First-principles data

According to r2SCAN meta-GGA, an In dangling bond (backed by two P and one O) with added Cl near the interface of HfO2 on In-terminated InP(001) (1.0 Å into the InP from interface 2, the lower cation-terminated (001) face of InP against HfO2) (remark: one site in one model; shallow levels aren't counted; a lower structure may be missing; the passivant also bonds to other atoms) has a most stable defect charge state with the Fermi energy at the valence-band maximum of InP of 2 e and a stable charge state for the Fermi level at the InP conduction band minimum of 0.00 e.
At the TASK level, interstitial H near the Al2O3/In-terminated InP(001) interface (0.7 Å into the amorphous Al2O3 from interface 2, the lower cation-terminated (001) face of InP against Al2O3, bonded to 1 O at charge +1, bonded to 1 In at charge -1) (remark: one site in one model; shallow levels aren't counted; includes a wider rearrangement of the stack; its depth differs with its charge) shows a most stable defect charge state with the Fermi energy at the valence-band maximum of InP of 1 e and a stable charge state for the Fermi level at the InP conduction band minimum of -1 e.